First-principles data

formula & space group & method & result \\
\hline
cubic ZnRu2W & Fm-3m & PBEsol & elastic shear modulus 120 GPa; tensile modulus 316 GPa \\
monoclinic CeTe2O6 & P21/c & r2SCAN & total magnetic moment per atom 0.00 μ_B/atom \\